DFT results

With r²SCAN, we obtain for P on N's site next to interstitial N in wurtzite GaN (space group P63mc) (charge -1, C1 symmetry, local vibrational mode: the highest of 3 found about its light atoms, shared by the defect's P and N) a harmonic ¹⁴N → ¹⁵N isotope shift for the defect N atom of -23.7 cm^-1. With r²SCAN, we obtain for an oxygen interstitial defect adjacent to a nitrogen substitutional (O<sub>i</sub>–N<sub>Ge</sub>) in diamond-cubic Ge (at the measured lattice, charge 0, C1 symmetry, local vibrational mode: the 3rd highest of 4) (remark: the cell may be too small) a harmonic ¹⁴N → ¹⁵N isotope shift for the defect N atom of -16.2 cm^-1. Calculations on Hf on Y's site next to interstitial H in cubic Y2O3 (space group Ia-3) (charge -1, C1 symmetry, local vibrational mode: the 3rd highest of 3) with r²SCAN yield a H→D isotope shift of the defect's harmonic vibrational frequency of -245.5 cm^-1 and a ν(H)/ν(D) (harmonic, H → D at the defect) of 1.354. Calculations on C on S's site next to a vacancy of S in 2H-MoS2 (space group P63/mmc) (2H polytype, at the measured lattice, charge 0, C3v symmetry, local vibrational mode: the 2nd highest of 2) with r²SCAN yield a ¹²C→¹³C isotope shift of the harmonic frequency for the defect's C atom of -14.6 cm^-1.